First-principles data

When triclinic Zr5Ni2 [No. 2] is calculated with r2SCAN+SOC, the electronic density of states near the Fermi level (within about 0.4 eV) is 1.064 states/eV per atom.
Experiment gives bulk Mo0.8W0.2Se2 (alloy, P63/mmc) a smallest direct gap of 1.55 eV (single crystal, 300 K, A exciton transition energy, exciton binding not added, piezoreflectance). When a sheet of WMo4Se10 [Cm] (2 layers) is calculated with HSE06+D3(BJ), the calculated VBM–CBM gap is 1.70 eV.
We ran HSE06 on Sc2Cu2Hf2AsS7 [P21/m] (middle pair) (remark: doubtful: it includes the strain energy of another functional's geometry) and found that its E_int of the pair (< 0 for attraction) is -0.481 eV.
When a neutral F vacancy (site 2 of 3) in triclinic PdGaF6 [No. 2] (32-atom cell, from the pure elements) is calculated with SevenNet-0 (machine-learned potential), the ΔEf is 2.03 eV.